Simulation summary

TiVAl2 intermetallic (I4/mmm, no. 139), (100) surface, film thickness 9.6 Å | DFT-HSE06 (remark: doubtful: it includes the strain energy of another functional's geometry) | specific surface energy: 1.97 J/m^2
ordered ZnS0.125Se0.875 (P3m1, no. 156), neutral Zn vacancy (site 1 of 8), relative to the pure elements, supercell of 48 atoms | DFT-r2SCAN | defect formation energy: 3.78 eV
Cu1 S4 Se4 Zr4 (I-4m2, no. 119), O substituting for S, substitution level 1/8 | DFT-r2SCAN | electronic DOS in a window of about ±0.4 eV centered on the Fermi energy: 0.313 states/eV per atom
RuPtGa2 intermetallic (P4/mmm, no. 123) | DFT-r2SCAN | lattice constant a: 4.198 Å | unit-cell parameter c: 3.183 Å
L12 TaCo3 (Pm-3m), Mg substituting for Ta, 1 in 8 | DFT-PBEsol | energy of substitution: 2.32 eV
tantalum tin sulfide (TaSn3S8) (P2/m, no. 10), neutral interstitial Cu atom, calculated in a cell of 24 atoms | DFT (LDA) | electronic DOS in a window of about ±0.4 eV centered on the Fermi energy: 0.198 states/eV per atom
BaCF (C2/m), (010) surface, 10.8 Å film | mBEEF | CBM depth below vacuum: 0.93 eV
gadolinium niobium oxide (GdNbO4) (C2/c, no. 15), Ta substituting for Gd, substitution level 1/4 | DFT-r2SCAN | total spin moment per cell: 23 μ_B | maximum local spin moment: 6.934 μ_B
Ir3RhAl4 intermetallic (I4/mmm, no. 139), Pb substituting for Al, substitution level 1/16 | r2SCAN+SOC | electronic DOS in a window of about ±0.4 eV centered on the Fermi energy: 0.249 states/eV per atom
CuNi2GeO6 (R3), neutral Ni vacancy (site 1 of 2), 40-atom cell | DFT-r2SCAN | maximum local spin moment: 1.505 μ_B
Br1 Cl1 K6 O2 (Cmmm, no. 65), neutral interstitial He atom, relative to the pure elements, supercell of 30 atoms | vdW-DF2 (remark: doubtful: it includes the strain energy of another functional's geometry) | defect formation energy: 0.20 eV
TiIr2In intermetallic (P4/mmm, no. 123), (110) surface, film thickness 10.5 Å | DFT-HSE06 | calculated E_gap: 0.00 eV
TiVWMn (F-43m), (110) surface, 10.6 Å film | BLYP (remark: doubtful: it includes the strain energy of another functional's geometry) | specific surface energy: 1.93 J/m^2
HfZr2Pt3Al3 intermetallic (Amm2, no. 38) | DFT-HSE06 (remark: doubtful: it includes the strain energy of another functional's geometry) | E_f: -1.20 eV per atom
copper zinc tin selenide (Cu2ZnSnSe4) (I-42m, no. 121), As substituting for Sn, substitution level 1/5 | DFT-HSE06 | calculated largest spacing between adjacent energy levels near the Fermi level: 0.616 eV | calculated occupied-unoccupied gap: 0.000 eV; vs experiment: undoped Cu2ZnSnSe4 (kesterite, I-4): band gap = 1.0 eV (approximate value)
Pd3InSn2 intermetallic (Cmcm, no. 63), (100) surface, film thickness 12.2 Å | DFT-r2SCAN | average nearest-neighbour interatomic distance: 2.693 Å | extent of the slab's atomic coordinates along the surface normal: 10.19 Å | shortest interatomic contact: 2.669 Å
titanium manganese sulfide (TiMn2S6), neutral S vacancy (next to 2 Mn and 1 Ti) in a sheet, calculated in a cell of 27 atoms | DFT-r2SCAN | total spin moment per cell: 19.99 μ_B | maximum local spin moment: 3.595 μ_B
indium palladium antimonide (InPd4Sb3) (Imm2, no. 44), (100) surface, film thickness 8.1 Å | DFT-HSE06 (remark: doubtful: it includes the strain energy of another functional's geometry) | specific surface energy: 0.91 J/m^2
Pd2Au intermetallic (I4/mmm, no. 139), Cd substituting for Au, substitution level 1/9 | DFT-HSE06 | energy of substitution: -1.25 eV
Sc2PtSn intermetallic (P2_1/m, no. 11), (010) surface, film thickness 4.4 Å | DFT-r2SCAN | average nearest-neighbour interatomic distance: 2.658 Å | extent of the slab's atomic coordinates along the surface normal: 2.924 Å | shortest interatomic contact: 2.540 Å
yttrium boride (YB4) (P4/mbm, no. 127), (101) surface, film thickness 3.5 Å | optB88-vdW | E_vac − EF: 4.07 eV; vs experiment: YB4 (phase not stated): work function = 3.45 eV (1890 K, effective work function, approximate, thermionic emission)
LaPt4CuGa2 intermetallic (R-3m, no. 166), (11-20) surface, film thickness 8.5 Å | r2SCAN+SOC | electronic DOS in a window of about ±0.2 eV centered on the Fermi energy: 0.510 states/eV per atom
MgGdAg intermetallic (P-62m, no. 189) | SevenNet-0 (machine-learned potential) (remark: not the ground state) | average volume per atom: 24.4 Å³ per atom
barium gallium bismuth oxide (Ba7GaBi2O2) (I4/mmm, no. 139) | optPBE-vdW (remark: doubtful: it includes the strain energy of another functional's geometry) | E_f: -1.46 eV per atom